Crystal	Space group	System	Functional	Result
orthorhombic WIrO₅	Amm2	-	PBEsol	cell parameter a 3.757 Å; b lattice parameter 3.907 Å; lattice constant c 12.30 Å; density ρ 8.385 g/cm^3; avg. NN distance r_NN 1.885 Å
ScNbSi2	Pmn21	-	PBE	cell parameter a 3.688 Å; b lattice parameter 6.948 Å; lattice constant c 5.172 Å; density ρ 4.863 g/cm^3; avg. NN distance r_NN 2.542 Å
orthorhombic Ni₃Zr₂Hf	Amm2	+1.2% uniaxial strain parallel to [100]	PBE	cell parameter a 12.36 Å; b lattice parameter 3.263 Å; lattice constant c 9.907 Å; density ρ 8.928 g/cm^3; avg. NN distance r_NN 2.661 Å; d_min(Zr–first shell) 2.678 Å
trigonal PbCa₂F₆	P3̄m1	+0.5% biaxial strain parallel to (112̄0)	PBE	cell parameter a 4.024 Å; lattice constant c 9.885 Å; density ρ 4.832 g/cm^3; avg. NN distance r_NN 2.391 Å; d_min(Pb–first shell) 2.523 Å; largest Pb–ligand distance in the first coordination shell 2.644 Å
triclinic FeCd₃C₄O₁₂	P1̄	-	PBE+U	cell parameter a 4.927 Å; b lattice parameter 4.944 Å; lattice constant c 11.28 Å
rhombohedral RuSnAs₂	R3m	1 GPa	PBEsol	cell parameter a 4.021 Å; lattice constant c 20.00 Å; density ρ 6.574 g/cm^3; avg. NN distance r_NN 2.426 Å; d_min(As–first shell) 2.352 Å; largest As–ligand distance in the first coordination shell 2.646 Å
Ta3NbO10	Pm	+1% uniaxial strain along [010]	PBE	cell parameter a 3.863 Å; b lattice parameter 3.925 Å; lattice constant c 13.15 Å; density ρ 6.628 g/cm^3; avg. NN distance r_NN 1.949 Å; d_min(Nb–first shell) 1.894 Å
orthorhombic Bi₅FeK₆	Pmmn	-	PBE	cell parameter a 5.635 Å; b lattice parameter 15.29 Å; lattice constant c 11.71 Å